Simulation summary

PBEsol predicts that the band of the antisymmetric Hf-N stretch of N bonded to two C and Hf (mixed with the rock of CH3 bonded to N; symmetric N-C stretch of CH3 bonded to N; one mode per cell) at the reacting site after the step Ge-O-H* + Hf(NMe2)4 → Ge-O-Hf(NMe2)3* + HNMe2 (earlier: GeCl4 binds at O-H and loses Cl as HCl, then H2O replaces the grafted group's Cl with OH, releasing HCl (three times)) on α-cristobalite SiO₂(101) surface with 4.9 single silanol groups per nm² (slab model with a cell area of 1.6 nm²) (remark: the product may have lower forms) has a ⟨d⟩ of the stretching bonds of 2.022 Å.